Calculated properties

Crystal, System, Method, Remark, Adsorption energy before reaction (negative if bound) [eV], Reaction energy (from the separated reactants to the product) [eV]
otherwise hydrogen-terminated Si(001) 2x1 surface, "reaction GeCl4(g) → GeCl3* + Cl* (dissociative adsorption) at the two atoms of one dimer (bare Si and bare Si), 2.36 nm² slab cell", rev-vdW-DF2//r2SCAN+rVV10, not checked against measurements, -0.41, -3.15